Simulation summary

We ran DFT (r2SCAN) on MgFe4Rh5 [P4/mmm] and found that its density of states N(E) averaged over approximately E_F ± 0.2 eV is 0.453 states/eV per atom, its spin polarization near E_F is -65.20 %, its G_VRH is 97.64 GPa, its Young's modulus E in the Hill approximation is 249.6 GPa, its C11 is 297.0 GPa and its C12 is 144.8 GPa.

When a (110) slab of MgIr8 (about 12 Å thick ({100} on the underlying cubic axes), with Pt for the outermost Ir) is calculated with DFT (r2SCAN), the density of states N(E) averaged over approximately E_F ± 0.2 eV is 1.063 states/eV per atom.

When the RuPdZnGa(1 1 0) surface [F-43m] (4.2 Å film) is calculated with r2SCAN+rVV10, the density of states N(E) averaged over approximately E_F ± 0.2 eV is 0.798 states/eV per atom.

We ran hybrid DFT (HSE06) on the TaRuRhGe(1 0 0) surface [I-4m2] (8.0 Å film) and found that its density of states N(E) averaged over approximately E_F ± 0.2 eV is 0.508 states/eV per atom.

We ran DFT (PBEsol) on a (100) slab of SrPtAuSn2 (about 9 Å thick (on the ordered crystal's own axes), with Ge for the outermost Sn) (remark: doubtful) and found that its density of states N(E) averaged over approximately E_F ± 0.2 eV is 0.542 states/eV per atom.

We ran r2SCAN+SOC on the ordered Ta0.5Nb0.5Mo(0 1 0) surface [Cmm2] (4.6 Å film) and found that its density of states N(E) averaged over approximately E_F ± 0.2 eV is 1.156 states/eV per atom.

We ran vdW-DF2 on CaNi2Ga [P63/mmc] and found that its density of states N(E) averaged over approximately E_F ± 0.2 eV is 0.599 states/eV per atom.

When a (100) slab of MoCo2Pt (about 7 Å thick, with Rh for the outermost Co) is calculated with TM, the density of states N(E) averaged over approximately E_F ± 0.2 eV is 1.043 states/eV per atom, the spin polarization near E_F is -16.92 % and the maximum local spin moment is 1.312 μB.

We ran DFT (PBEsol) on the RhBi4(1 1 0) surface [P4/nbm] (19.9 Å film) (remark: doubtful) and found that its density of states N(E) averaged over approximately E_F ± 0.2 eV is 0.496 states/eV per atom.

We ran MS0 on the PdAu2Zn2(0001) surface [R-3m] (9.5 Å film) (remark: doubtful) and found that its density of states N(E) averaged over approximately E_F ± 0.2 eV is 0.228 states/eV per atom.

When the Ru2IrSi3(1 1 0) surface [P4/mmm] (4.2 Å film) is calculated with hybrid DFT (HSE06) (remark: doubtful), the density of states N(E) averaged over approximately E_F ± 0.2 eV is 0.365 states/eV per atom.

When an atomically thin sheet of ordered CoTeCl0.5Br0.5 [Pmm2] (1 layer) is calculated with rVV10, the density of states N(E) averaged over approximately E_F ± 0.2 eV is 0.470 states/eV per atom, the spin polarization near E_F is -8.56 % and the maximum local spin moment is 0.175 μB.

We ran vdW-DF-C09 on the Cr2Rh3Zn(1 0 1) surface [P4/mmm] (11.3 Å film) (remark: doubtful) and found that its density of states N(E) averaged over approximately E_F ± 0.2 eV is 1.068 states/eV per atom, its spin polarization near E_F is 42.23 % and its maximum local spin moment is 2.504 μB.

When the FeCo4(0001) surface [P-3m1] (20.2 Å film) is calculated with DFT (PBEsol), the density of states N(E) averaged over approximately E_F ± 0.2 eV is 1.116 states/eV per atom, the spin polarization near E_F is -36.51 % and the maximum local spin moment is 2.137 μB.

We ran HISS on the (100) surface of V3C [Pmmn] (4.1 Å film) and found that its density of states N(E) averaged over approximately E_F ± 0.2 eV is 0.733 states/eV per atom.

We ran DFT-LDA on CoCuSn4 [R-3m] and found that its density of states N(E) averaged over approximately E_F ± 0.2 eV is 0.438 states/eV per atom.